* Cs3CuF6 (P-1), at 4 GPa: PBEsol volume 18.3 Å³ per atom